r2SCAN+rVV10 with HSE06 band edges predicts that the Co(Mg) defect in MgCdTe2 in Cm (2a (0.25, 0, 0.75)) has a number of unpaired electrons in the 0 charge state of 3 and a number of unpaired electrons in the -1 charge state of 2. r2SCAN with HSE06 band edges predicts that the V(Hf) defect in cotunnite hafnium(IV) oxide has a number of unpaired electrons in the -2 charge state of 0.00, a number of unpaired electrons in the -3 charge state of 1 and a number of unpaired electrons in the -4 charge state of 0.00. r2SCAN with HSE06 band edges predicts that Li on Sr's site in Sr3B6O11F2 in P21 (site 2a at 0.02 0 0.24) (remark: further charges may be stable) has a number of unpaired electrons in the 0 charge state of 1 and a number of unpaired electrons in the -1 charge state of 0.00. r2SCAN+rVV10 with HSE06 band edges gives Fe on Sr's site in rock-salt SrTe in Fm-3m a number of unpaired electrons in the +1 charge state of 5, a number of unpaired electrons in the 0 charge state of 4 and a number of unpaired electrons in the -1 charge state of 3. r2SCAN+rVV10 with HSE06 band edges predicts that the V(S) defect in Mg3Se2S in Cc has a number of unpaired electrons in the +2 charge state of 0.00, a number of unpaired electrons in the +1 charge state of 1 and a number of unpaired electrons in the 0 charge state of 0.00. r2SCAN with HSE06 band edges predicts that the V(Ge) defect in stillwellite-type LBGO in P31 has a number of unpaired electrons in the +2 charge state of 0.00, a number of unpaired electrons in the +1 charge state of 1, a number of unpaired electrons in the 0 charge state of 0.00, a number of unpaired electrons in the -1 charge state of 1, a number of unpaired electrons in the -2 charge state of 0.00 and a number of unpaired electrons in the -4 charge state of 0.00. r2SCAN with HSE06 band edges gives the H(i) defect in Ge(SeO3)2 in P21/c a number of unpaired electrons in the +1 charge state of 0.00, a number of unpaired electrons in the 0 charge state of 1 and a number of unpaired electrons in the -1 charge state of 0.00. r2SCAN with HSE06 band edges gives the Co(Mg) defect in antiperovskite Mg3BiN a number of unpaired electrons in the +1 charge state of 4, a number of unpaired electrons in the 0 charge state of 3 and a number of unpaired electrons in the -1 charge state of 2. r2SCAN+rVV10 with HSE06 band edges gives the Si(Cu) defect in Cu2SiTe3 in Cc (4a (0.01, 0.25, 0.5)) a number of unpaired electrons in the +1 charge state of 0.00, a number of unpaired electrons in the 0 charge state of 1 and a number of unpaired electrons in the -1 charge state of 0.00. r2SCAN+rVV10 with HSE06 band edges predicts that the V(Al) defect in Sr3AlAs3 in Cmce (remark: further charges may be stable) has a number of unpaired electrons in the +3 charge state of 0.00, a number of unpaired electrons in the +1 charge state of 0.00, a number of unpaired electrons in the -2 charge state of 1 and a number of unpaired electrons in the -3 charge state of 0.00. r2SCAN with HSE06 band edges gives the Va(Al) defect in AlV3O9 in C2/c a number of unpaired electrons in the +3 charge state of 0.00, a number of unpaired electrons in the +2 charge state of 1, a number of unpaired electrons in the +1 charge state of 0.00, a number of unpaired electrons in the 0 charge state of 1, a number of unpaired electrons in the -1 charge state of 0.00 and a number of unpaired electrons in the -3 charge state of 0.00. r2SCAN with HSE06 band edges predicts that the Sc(Mg) defect in Cs4Mg3H10 in Cmce (site (0, 0.12, 0.84), multiplicity 8, Wyckoff letter f) (remark: further charges may be stable) has a number of unpaired electrons in the +1 charge state of 0.00, a number of unpaired electrons in the 0 charge state of 1 and a number of unpaired electrons in the -1 charge state of 2. r2SCAN+rVV10 with HSE06 band edges predicts that the As(Se) defect in TeSe2 in R-3m has a number of unpaired electrons in the +3 charge state of 0.00, a number of unpaired electrons in the +2 charge state of 1 and a number of unpaired electrons in the -1 charge state of 0.00. r2SCAN+rVV10 with HSE06 band edges gives the V(Te) defect in AgZnGaTe3 in Cm (2a (0.5, 0, 0.73)) a number of unpaired electrons in the 0 charge state of 0.00, a number of unpaired electrons in the -1 charge state of 1 and a number of unpaired electrons in the -2 charge state of 0.00. r2SCAN with HSE06 band edges predicts that As on Al's site in chalcopyrite GaAlAs2 in I-42d (remark: further charges may be stable) has a number of unpaired electrons in the +2 charge state of 0.00, a number of unpaired electrons in the +1 charge state of 1, a number of unpaired electrons in the 0 charge state of 0.00 and a number of unpaired electrons in the -2 charge state of 0.00. r2SCAN+rVV10 with HSE06 band edges gives the Sb(Te) defect in zinc telluride (ZnTe) (remark: further charges may be stable) a number of unpaired electrons in the 0 charge state of 1 and a number of unpaired electrons in the -1 charge state of 0.00. r2SCAN with HSE06 band edges gives S vacancy in RbCu2VS4 in Ama2 (site 4b at 0.25 0.3 0.51) (remark: further charges may be stable) a number of unpaired electrons in the +1 charge state of 1 and a number of unpaired electrons in the 0 charge state of 0.00. r2SCAN with HSE06 band edges gives the V(Ba) defect in tribasic barium phosphate (Ba3(PO4)2) in R-3m (multiplicity 6, Wyckoff letter c, fractional position 0, 0, 0.21) a number of unpaired electrons in the -1 charge state of 1 and a number of unpaired electrons in the -2 charge state of 0.00. r2SCAN with HSE06 band edges gives N on O's site in Sr4Hf3SnO12 in P-1 (site 2i at 0.22 0.28 0.46) a number of unpaired electrons in the +1 charge state of 2, a number of unpaired electrons in the 0 charge state of 1 and a number of unpaired electrons in the -1 charge state of 0.00. r2SCAN with HSE06 band edges gives F on O's site in NaVO2F2 in P21 (site 2a at 0.41 0.51 0.86) (remark: further charges may be stable; Its formation energy is below zero at every Fermi level, so either the crystal takes up this defect in bulk, or a competing phase that would limit it isn't listed) a number of unpaired electrons in the +1 charge state of 0.00 and a number of unpaired electrons in the 0 charge state of 1. r2SCAN with HSE06 band edges gives a vanadium-on-copper substitution in copper sesquioxide (Cu2O3) in Fdd2 (remark: further charges may be stable) a number of unpaired electrons in the +2 charge state of 0.00 and a number of unpaired electrons in the +1 charge state of 1. r2SCAN with HSE06 band edges predicts that the V(Fe) defect in zuktamrurite (iron diphosphide) (remark: further charges may be stable) has a number of unpaired electrons in the +2 charge state of 0.00, a number of unpaired electrons in the +1 charge state of 1 and a number of unpaired electrons in the 0 charge state of 0.00. r2SCAN with HSE06 band edges gives the Te(i) defect in Zn3TeS2 in Cc a number of unpaired electrons in the +2 charge state of 0.00, a number of unpaired electrons in the +1 charge state of 1 and a number of unpaired electrons in the 0 charge state of 0.00. r2SCAN with HSE06 band edges predicts that the V(La) defect in La3CuO2S3 in Pnma (multiplicity 4, Wyckoff letter c, fractional position 0.37, 0.25, 0.1) (remark: further charges may be stable) has a number of unpaired electrons in the -2 charge state of 1 and a number of unpaired electrons in the -3 charge state of 0.00. r2SCAN+rVV10 with HSE06 band edges gives the Sn(Sb) defect in antimonselite (diantimony triselenide) (multiplicity 4, Wyckoff letter c, fractional position 0.03, 0.25, 0.24) (remark: further charges may be stable; The perfect crystal gains by a distortion that a defect or a carrier set off in another calculation, so it is probably unstable at 0 K, and these numbers are for the undistorted form) a number of unpaired electrons in the 0 charge state of 1 and a number of unpaired electrons in the -1 charge state of 0.00. r2SCAN with HSE06 band edges gives the Hf(Li) defect in LiNbO3-type lithium metatantalate (remark: further charges may be stable) a number of unpaired electrons in the +3 charge state of 0.00 and a number of unpaired electrons in the +2 charge state of 1. r2SCAN with HSE06 band edges predicts that Te vacancy in Pr2O2Te in I4/mmm (remark: further charges may be stable) has a number of unpaired electrons in the +2 charge state of 0.00, a number of unpaired electrons in the +1 charge state of 1 and a number of unpaired electrons in the 0 charge state of 0.00. r2SCAN with HSE06 band edges predicts that the Si(Se) defect in Ga2SiSe in I-42d has a number of unpaired electrons in the -1 charge state of 1 and a number of unpaired electrons in the -2 charge state of 0.00. r2SCAN+rVV10 with HSE06 band edges gives the Sn(As) defect in SrAs in P-62m (Wyckoff position 4h (1/3, 2/3, 0.21)) a number of unpaired electrons in the +1 charge state of 2 and a number of unpaired electrons in the -1 charge state of 0.00. r2SCAN+rVV10 with HSE06 band edges gives the Te(i) defect in Te2O3F2 in P-1 (remark: further charges may be stable) a number of unpaired electrons in the +6 charge state of 0.00, a number of unpaired electrons in the +4 charge state of 0.00, a number of unpaired electrons in the +2 charge state of 0.00, a number of unpaired electrons in the 0 charge state of 0.00, a number of unpaired electrons in the -1 charge state of 1 and a number of unpaired electrons in the -2 charge state of 0.00. r2SCAN with HSE06 band edges gives Cl vacancy in Ca(OH)Cl in P63mc (remark: further charges may be stable) a number of unpaired electrons in the +1 charge state of 0.00, a number of unpaired electrons in the 0 charge state of 1 and a number of unpaired electrons in the -1 charge state of 0.00. r2SCAN with HSE06 band edges predicts that Cl on O's site in inverse spinel Mg2SnO4 in Imma (site 8h at 0 0.02 0.24) (remark: further charges may be stable) has a number of unpaired electrons in the +1 charge state of 0.00 and a number of unpaired electrons in the 0 charge state of 1.